DFT results

| crystal | symmetry | method | mean bond length at the V site for 4-fold coordination [Å] |
|---|---|---|---|
| brannerite-type CdV2O6 | C2/m | DFT-PBEsol | 1.770 |